Zr3RuRh2Ga3 in #189 by r2SCAN meta-GGA -> average volume per atom 16.8 Å^3/atom